{"formula": "In6P3AsSb2", "sg": "Pm", "xc": "SevenNet-0 (machine-learned potential)", "ΔEf [eV atom⁻¹]": -0.15}